Calculated properties

Crystal	Case	Theory	Remark	Initial-state O 1s core-level shift (CLS) from the mean O binding energy in the defect-free film [eV]	O 1s BE shift (initial state only, same atom, defective minus pristine) [eV]
amorphous Ga-Zn oxide (Ga:Zn = 1:1)	O atom (bonded to 2 Ga and 1 Zn; 2.84 Å from the defect) at interstitial H (charge -1; as a hydroxyl; nearest metals Zn at 2.2 Å, Zn at 2.4 Å, Ga at 2.5 Å, Ga at 3.0 Å and Ga at 3.0 Å)	r2SCAN	not checked against measurements; a learned potential made the glass; metals trap two of the electrons; includes a lasting rearrangement of the glass; without the cell's charged background, about 0.2 eV higher per unit of positive charge; with the core hole its sign may differ	0.00	0.02
amorphous In-Ga oxide (In:Ga = 1:5)	O atom (bonded to 2 In and 1 Ga; 3.41 Å from the defect) at an O vacancy (charge +2; the missing O was bonded to 1 In and 2 Ga; nearest metals Ga at 2.1 Å, In at 2.3 Å, Ga at 3.1 Å, Ga at 3.5 Å and In at 3.6 Å)	r2SCAN	not checked against measurements; a learned potential made the glass; without the cell's charged background, about 0.2 eV higher per unit of positive charge; with the core hole its sign may differ	-0.01	0.40